| Crystal | Space group | System | Functional | Remark | Result |
|---|---|---|---|---|---|
| cubic BAs | - | Co incorporated on the B sublattice (CoB), defect conc. 1E20/cm3, q = -1, 3 unpaired e⁻, excl. free-carrier scattering | PBEsol (partly with r2SCAN force constants) + T-matrix and Boltzmann transport | the same calculation in r2SCAN missed its lab check on dopants that give free carriers; leaves out scattering by the defect's spin or reorientation; from a small supercell, whose images affect the defect strongly | average phonon-defect scattering rate at 1.5 THz due to force-constant changes only 0.23 ns⁻¹; average phonon-defect scattering rate at 2 THz due to force-constant changes only 0.78 ns⁻¹; average phonon-defect scattering rate at 3 THz due to force-constant changes only 6.1 ns⁻¹; average phonon-defect scattering rate at 4 THz due to force-constant changes only 85 ns⁻¹; average phonon-defect scattering rate at 6 THz due to force-constant changes only 47 ns⁻¹; average phonon-defect scattering rate at 8 THz due to force-constant changes only 27 ns⁻¹ |
| 3C-SiC | - | Sr incorporated on the Si sublattice (SrSi), defect conc. 1E20/cm3, q = +2, 2 unpaired e⁻, excl. free-carrier scattering | PBEsol (partly with r2SCAN force constants) + T-matrix and Boltzmann transport | the same calculation in r2SCAN missed its lab check on dopants that give free carriers; the defect's scattering is probably a little low; leaves out scattering by the defect's spin or reorientation; from a small supercell, whose images affect the defect strongly | average phonon-defect scattering rate at 2 THz due to force-constant changes only 11 ns⁻¹; average phonon-defect scattering rate at 3 THz due to force-constant changes only 170 ns⁻¹; average phonon-defect scattering rate at 4 THz due to force-constant changes only 110 ns⁻¹; average phonon-defect scattering rate at 6 THz due to force-constant changes only 120 ns⁻¹; average phonon-defect scattering rate at 8 THz due to force-constant changes only 160 ns⁻¹; average phonon-defect scattering rate at 12 THz due to force-constant changes only 96 ns⁻¹ |
| β-Ga₂O₃ | - | Sn incorporated on the Ga sublattice (SnGa), octahedral Ga site, +1 charge state, free-carrier scattering neglected, defect concentration 1×10²⁰ cm⁻³ | HSE06 (partly with r2SCAN force constants) + T-matrix and Boltzmann transport | the same calculation in r2SCAN missed its lab check on dopants that give free carriers; the defect's scattering is probably a little low | average phonon-defect scattering rate at 1.5 THz due to force-constant changes only 0.24 ns⁻¹; average phonon-defect scattering rate at 2 THz due to force-constant changes only 1.5 ns⁻¹; average phonon-defect scattering rate at 3 THz due to force-constant changes only 4.7 ns⁻¹; average phonon-defect scattering rate at 4 THz due to force-constant changes only 22 ns⁻¹; average phonon-defect scattering rate at 6 THz due to force-constant changes only 23 ns⁻¹ |
| C | Fd-3m, #227 | substitutional Te impurity (TeC), charge state -1, 1 unpaired electron, off-center Te, free-carrier scattering neglected, defect concentration 1×10²⁰ cm⁻³ | HSE06 (partly with r2SCAN force constants) + T-matrix and Boltzmann transport | the same calculation in r2SCAN missed its lab check on dopants that give free carriers; leaves out scattering by the defect's spin or reorientation; from a small supercell, whose images affect the defect strongly | average phonon-defect scattering rate at 4 THz due to force-constant changes only 0.44 ns⁻¹; average phonon-defect scattering rate at 6 THz due to force-constant changes only 2.6 ns⁻¹; average phonon-defect scattering rate at 8 THz due to force-constant changes only 11 ns⁻¹; average phonon-defect scattering rate at 12 THz due to force-constant changes only 190 ns⁻¹; average phonon-defect scattering rate at 16 THz due to force-constant changes only 170 ns⁻¹; average phonon-defect scattering rate at 24 THz due to force-constant changes only 180 ns⁻¹ |
| α-Al₂O₃ | - | H incorporated on the O sublattice (HO), [defect] = 1×10²⁰ cm⁻³, q = +1, ignoring scattering from mobile carriers | r2SCAN + T-matrix and Boltzmann transport | this method missed its lab check on dopants that give free carriers; the defect's scattering is probably a little low | average phonon-defect scattering rate at 2 THz due to force-constant changes only 0.28 ns⁻¹; average phonon-defect scattering rate at 3 THz due to force-constant changes only 1.5 ns⁻¹; average phonon-defect scattering rate at 4 THz due to force-constant changes only 5.8 ns⁻¹; average phonon-defect scattering rate at 6 THz due to force-constant changes only 70 ns⁻¹; average phonon-defect scattering rate at 8 THz due to force-constant changes only 76 ns⁻¹; average phonon-defect scattering rate at 12 THz due to force-constant changes only 81 ns⁻¹ |
| wurtzite AlN | - | Ge incorporated on the Al sublattice (GeAl), [defect] = 1×10²⁰ cm⁻³, q = +1, ignoring scattering from mobile carriers | r2SCAN + T-matrix and Boltzmann transport | this method missed its lab check on dopants that give free carriers; the defect's scattering is probably a little low | average phonon-defect scattering rate at 2 THz due to force-constant changes only 0.014 ns⁻¹; average phonon-defect scattering rate at 3 THz due to force-constant changes only 0.085 ns⁻¹; average phonon-defect scattering rate at 4 THz due to force-constant changes only 0.28 ns⁻¹; average phonon-defect scattering rate at 6 THz due to force-constant changes only 1.5 ns⁻¹; average phonon-defect scattering rate at 8 THz due to force-constant changes only 8.7 ns⁻¹; average phonon-defect scattering rate at 12 THz due to force-constant changes only 10 ns⁻¹ |
| wurtzite ZnO | - | Er incorporated on the Zn sublattice (ErZn), [defect] = 1×10²⁰ cm⁻³, q = +1, ignoring scattering from mobile carriers | r2SCAN + T-matrix and Boltzmann transport | this method missed its lab check on dopants that give free carriers; the defect's scattering is probably a little low; the longest shear waves are probably too slow | average phonon-defect scattering rate at 0.5 THz due to force-constant changes only 0.65 ns⁻¹; average phonon-defect scattering rate at 1 THz due to force-constant changes only 9.3 ns⁻¹ |
| diamond-cubic Ge | - | substitutional Mg impurity (MgGe), [defect] = 1×10²⁰ cm⁻³, q = -2, ignoring scattering from mobile carriers | PBEsol (partly with r2SCAN force constants) + T-matrix and Boltzmann transport | the same calculation in r2SCAN missed its lab check on dopants that give free carriers; the host's gap nearly or wholly closes in this functional; sensitive to a small gap between the defect's levels | average phonon-defect scattering rate at 0.5 THz due to force-constant changes only 0.17 ns⁻¹; average phonon-defect scattering rate at 1 THz due to force-constant changes only 4.6 ns⁻¹; average phonon-defect scattering rate at 1.5 THz due to force-constant changes only 190 ns⁻¹; average phonon-defect scattering rate at 2 THz due to force-constant changes only 110 ns⁻¹; average phonon-defect scattering rate at 3 THz due to force-constant changes only 63 ns⁻¹; average phonon-defect scattering rate at 4 THz due to force-constant changes only 4.9 ns⁻¹ |
| MgO | Fm-3m | Hf on Mg's site, charge +2, no free-carrier scattering, 1e20 defects/cm³ | r2SCAN + T-matrix and Boltzmann transport | this method missed its lab check on dopants that give free carriers; the defect's scattering is probably a little low | average phonon-defect scattering rate at 2 THz due to force-constant changes only 0.049 ns⁻¹; average phonon-defect scattering rate at 3 THz due to force-constant changes only 0.42 ns⁻¹; average phonon-defect scattering rate at 4 THz due to force-constant changes only 1.6 ns⁻¹; average phonon-defect scattering rate at 6 THz due to force-constant changes only 9.2 ns⁻¹; average phonon-defect scattering rate at 8 THz due to force-constant changes only 78 ns⁻¹; average phonon-defect scattering rate at 12 THz due to force-constant changes only 190 ns⁻¹ |
| monoclinic ZrO2 | P21/c | F on O's site, threefold O site, charge +1, no free-carrier scattering, 1e20 defects/cm³ | HSE06 (partly with r2SCAN force constants) + T-matrix and Boltzmann transport | the same calculation in r2SCAN missed its lab check on dopants that give free carriers; the defect's scattering is probably a little low; the host's anharmonic force constants fit less well than usual | average phonon-defect scattering rate at 1.5 THz due to force-constant changes only 0.15 ns⁻¹; average phonon-defect scattering rate at 2 THz due to force-constant changes only 0.49 ns⁻¹; average phonon-defect scattering rate at 3 THz due to force-constant changes only 3.3 ns⁻¹; average phonon-defect scattering rate at 4 THz due to force-constant changes only 15 ns⁻¹; average phonon-defect scattering rate at 6 THz due to force-constant changes only 43 ns⁻¹; average phonon-defect scattering rate at 8 THz due to force-constant changes only 46 ns⁻¹ |
| bromellite (BeO) | - | P incorporated on the O sublattice (PO), charge state q = 0, spin S = 1/2, defect density 1×10²⁰ cm⁻³ | HSE06 (partly with r2SCAN force constants) + T-matrix and Boltzmann transport | the same calculation in r2SCAN missed its lab check; leaves out scattering by the defect's spin or reorientation; the change in the bonds probably reaches beyond the atoms calculated; from a small supercell, whose images affect the defect strongly | average phonon-defect scattering rate at 3 THz due to force-constant changes only 4.2 ns⁻¹; average phonon-defect scattering rate at 4 THz due to force-constant changes only 18 ns⁻¹; average phonon-defect scattering rate at 6 THz due to force-constant changes only 160 ns⁻¹; average phonon-defect scattering rate at 8 THz due to force-constant changes only 170 ns⁻¹; average phonon-defect scattering rate at 12 THz due to force-constant changes only 140 ns⁻¹; average phonon-defect scattering rate at 16 THz due to force-constant changes only 130 ns⁻¹ |
| zinc-blende InP | - | Nb incorporated on the In sublattice (NbIn), charge q = 0, 2S = 2, n_def = 1×10²⁰ cm⁻³ | HSE06 (partly with r2SCAN force constants) + T-matrix and Boltzmann transport | the same calculation in r2SCAN missed its lab check; leaves out scattering by the defect's spin or reorientation; from a small supercell, whose images affect the defect strongly | average phonon-defect scattering rate at 0.5 THz due to force-constant changes only 0.015 ns⁻¹; average phonon-defect scattering rate at 1 THz due to force-constant changes only 0.33 ns⁻¹; average phonon-defect scattering rate at 1.5 THz due to force-constant changes only 2.5 ns⁻¹; average phonon-defect scattering rate at 2 THz due to force-constant changes only 14 ns⁻¹; average phonon-defect scattering rate at 3 THz due to force-constant changes only 9.9 ns⁻¹ |
| BN | F-43m | interstitial Si, neutral, 1e20 defects/cm³ | r2SCAN + T-matrix and Boltzmann transport | this method missed its lab check | average phonon-defect scattering rate at 3 THz due to force-constant changes only 6.7 ns⁻¹; average phonon-defect scattering rate at 4 THz due to force-constant changes only 39 ns⁻¹; average phonon-defect scattering rate at 6 THz due to force-constant changes only 420 ns⁻¹; average phonon-defect scattering rate at 8 THz due to force-constant changes only 130 ns⁻¹; average phonon-defect scattering rate at 12 THz due to force-constant changes only 180 ns⁻¹; average phonon-defect scattering rate at 16 THz due to force-constant changes only 190 ns⁻¹ |
| zinc-blende GeSi | F-43m | Be on Ge's site, ordered model, charge -2, no free-carrier scattering, 1e20 defects/cm³ | PBEsol (partly with r2SCAN force constants) + T-matrix and Boltzmann transport | the same calculation in r2SCAN missed its lab check on dopants that give free carriers; from a small supercell, whose images affect the defect strongly; the real, disordered material conducts heat much less well | average phonon-defect scattering rate at 0.5 THz due to force-constant changes only 0.0044 ns⁻¹; average phonon-defect scattering rate at 1 THz due to force-constant changes only 0.073 ns⁻¹; average phonon-defect scattering rate at 1.5 THz due to force-constant changes only 0.42 ns⁻¹; average phonon-defect scattering rate at 2 THz due to force-constant changes only 2.5 ns⁻¹; average phonon-defect scattering rate at 3 THz due to force-constant changes only 14 ns⁻¹; average phonon-defect scattering rate at 4 THz due to force-constant changes only 13 ns⁻¹ |
| cubic GaAs | - | Sb incorporated on the Ga sublattice (SbGa), electrically neutral, 1x10^20 defects/cc | HSE06 (partly with r2SCAN force constants) + T-matrix and Boltzmann transport | the same calculation in r2SCAN missed its lab check; rough, as its electronic state depends on the k-points; the force constants are rough | average phonon-defect scattering rate at 0.5 THz due to force-constant changes only 1.3 ns⁻¹; average phonon-defect scattering rate at 1 THz due to force-constant changes only 250 ns⁻¹; average phonon-defect scattering rate at 1.5 THz due to force-constant changes only 180 ns⁻¹; average phonon-defect scattering rate at 2 THz due to force-constant changes only 100 ns⁻¹; average phonon-defect scattering rate at 3 THz due to force-constant changes only 55 ns⁻¹; average phonon-defect scattering rate at 4 THz due to force-constant changes only 7.8 ns⁻¹ |
| bixbyite In₂O₃ | Ia-3, #206 | As incorporated on the O sublattice (AsO), 1×10²⁰ cm⁻³ defects in the +1 charge state, As displaced from the lattice site on relaxation, without phonon–carrier scattering | PBEsol (partly with r2SCAN force constants) + T-matrix and Boltzmann transport | the same calculation in r2SCAN missed its lab check on dopants that give free carriers; the defect's scattering is probably a little low | average phonon-defect scattering rate at 0.5 THz due to force-constant changes only 0.18 ns⁻¹; average phonon-defect scattering rate at 1 THz due to force-constant changes only 3.3 ns⁻¹; average phonon-defect scattering rate at 1.5 THz due to force-constant changes only 24 ns⁻¹; average phonon-defect scattering rate at 2 THz due to force-constant changes only 97 ns⁻¹; average phonon-defect scattering rate at 3 THz due to force-constant changes only 110 ns⁻¹; average phonon-defect scattering rate at 4 THz due to force-constant changes only 92 ns⁻¹ |
| ZnInGaO4 | R3m | Na on In's site, ordered model, charge -2, no free-carrier scattering, 1e20 defects/cm³ | PBEsol (partly with r2SCAN force constants) + T-matrix and Boltzmann transport | the same calculation in r2SCAN missed its lab check on dopants that give free carriers; the defect's scattering is probably a little low; the change in the bonds probably reaches beyond the atoms calculated; the real, disordered material conducts heat much less well | average phonon-defect scattering rate at 0.5 THz due to force-constant changes only 0.038 ns⁻¹; average phonon-defect scattering rate at 1 THz due to force-constant changes only 0.54 ns⁻¹; average phonon-defect scattering rate at 1.5 THz due to force-constant changes only 2.8 ns⁻¹; average phonon-defect scattering rate at 2 THz due to force-constant changes only 35 ns⁻¹; average phonon-defect scattering rate at 3 THz due to force-constant changes only 72 ns⁻¹; average phonon-defect scattering rate at 4 THz due to force-constant changes only 67 ns⁻¹ |
| diamond cubic Si | - | substitutional Be impurity (BeSi), [defect] = 1×10²⁰ cm⁻³, q = -2, ignoring scattering from mobile carriers | PBEsol (partly with r2SCAN force constants) + T-matrix and Boltzmann transport | the same calculation in r2SCAN missed its lab check on dopants that give free carriers | average phonon-defect scattering rate at 1 THz due to force-constant changes only 0.029 ns⁻¹; average phonon-defect scattering rate at 1.5 THz due to force-constant changes only 0.16 ns⁻¹; average phonon-defect scattering rate at 2 THz due to force-constant changes only 0.56 ns⁻¹; average phonon-defect scattering rate at 3 THz due to force-constant changes only 12 ns⁻¹; average phonon-defect scattering rate at 4 THz due to force-constant changes only 38 ns⁻¹; average phonon-defect scattering rate at 6 THz due to force-constant changes only 34 ns⁻¹ |
| cubic GaP | - | Co incorporated on the Ga sublattice (CoGa), defect conc. 1E20/cm3, q = -1, 3 unpaired e⁻, excl. free-carrier scattering | r2SCAN + T-matrix and Boltzmann transport | this method missed its lab check on dopants that give free carriers; the defect's scattering is probably a little low; leaves out scattering by the defect's spin or reorientation; the change in the bonds probably reaches beyond the atoms calculated | average phonon-defect scattering rate at 0.5 THz due to force-constant changes only 0.0025 ns⁻¹; average phonon-defect scattering rate at 1 THz due to force-constant changes only 0.042 ns⁻¹; average phonon-defect scattering rate at 1.5 THz due to force-constant changes only 0.23 ns⁻¹; average phonon-defect scattering rate at 2 THz due to force-constant changes only 0.80 ns⁻¹; average phonon-defect scattering rate at 3 THz due to force-constant changes only 8.4 ns⁻¹ |
| zinc-blende BP | F-43m | O on P's site, charge +1, no free-carrier scattering, 1e20 defects/cm³ | r2SCAN + T-matrix and Boltzmann transport | this method missed its lab check on dopants that give free carriers | average phonon-defect scattering rate at 1.5 THz due to force-constant changes only 0.098 ns⁻¹; average phonon-defect scattering rate at 2 THz due to force-constant changes only 0.32 ns⁻¹; average phonon-defect scattering rate at 3 THz due to force-constant changes only 1.8 ns⁻¹; average phonon-defect scattering rate at 4 THz due to force-constant changes only 7.2 ns⁻¹; average phonon-defect scattering rate at 6 THz due to force-constant changes only 100 ns⁻¹; average phonon-defect scattering rate at 8 THz due to force-constant changes only 89 ns⁻¹ |
| α-GaN | - | Sb incorporated on the Ga sublattice (SbGa), [defect] = 1×10²⁰ cm⁻³, q = +2, ignoring scattering from mobile carriers | r2SCAN + T-matrix and Boltzmann transport | this method missed its lab check on dopants that give free carriers; the defect's scattering is probably a little low | average phonon-defect scattering rate at 1 THz due to force-constant changes only 0.0081 ns⁻¹; average phonon-defect scattering rate at 1.5 THz due to force-constant changes only 0.051 ns⁻¹; average phonon-defect scattering rate at 2 THz due to force-constant changes only 0.19 ns⁻¹; average phonon-defect scattering rate at 3 THz due to force-constant changes only 1.2 ns⁻¹; average phonon-defect scattering rate at 4 THz due to force-constant changes only 8.0 ns⁻¹; average phonon-defect scattering rate at 6 THz due to force-constant changes only 26 ns⁻¹ |
| GaSb-I | - | C incorporated on the Ga sublattice (CGa), [defect] = 1×10²⁰ cm⁻³, q = +1, ignoring scattering from mobile carriers | r2SCAN + T-matrix and Boltzmann transport | this method missed its lab check on dopants that give free carriers; the defect's scattering is probably a little low | average phonon-defect scattering rate at 0.5 THz due to force-constant changes only 0.013 ns⁻¹; average phonon-defect scattering rate at 1 THz due to force-constant changes only 0.50 ns⁻¹; average phonon-defect scattering rate at 1.5 THz due to force-constant changes only 16 ns⁻¹; average phonon-defect scattering rate at 2 THz due to force-constant changes only 61 ns⁻¹; average phonon-defect scattering rate at 3 THz due to force-constant changes only 9.9 ns⁻¹ |
| zinc-blende AlAs | F-43m | Mo on Al's site, charge +1, 2 unpaired electrons, no free-carrier scattering, 1e20 defects/cm³ | PBEsol (partly with r2SCAN force constants) + T-matrix and Boltzmann transport | the same calculation in r2SCAN missed its lab check on dopants that give free carriers; the defect's scattering is probably a little low; leaves out scattering by the defect's spin or reorientation | average phonon-defect scattering rate at 0.5 THz due to force-constant changes only 0.018 ns⁻¹; average phonon-defect scattering rate at 1 THz due to force-constant changes only 0.34 ns⁻¹; average phonon-defect scattering rate at 1.5 THz due to force-constant changes only 2.2 ns⁻¹; average phonon-defect scattering rate at 2 THz due to force-constant changes only 12 ns⁻¹; average phonon-defect scattering rate at 3 THz due to force-constant changes only 40 ns⁻¹; average phonon-defect scattering rate at 4 THz due to force-constant changes only 45 ns⁻¹ |